Simulation summary

At the MACE-MPA-0+D3(BJ) (machine-learned potential) level, 1T-SnSe2 (P-3m1) (+1.5% shear strain between [1-100] and [11-20]) (remark: without LO-TO splitting) shows a highest phonon wavenumber at q = 0 (without LO–TO splitting) of 213 cm-1.